Computed values

Sc3RhCo2 in P4/mmm; vdW-DF; spin polarisation near the Fermi level: 33.99 %; largest spin moment on one atom: 0.393 μB
Ni2FeGeO6 in R3, #146; hybrid DFT (HSE06); spin polarisation near the Fermi level: 100 %; largest spin moment on one atom: 4.132 μB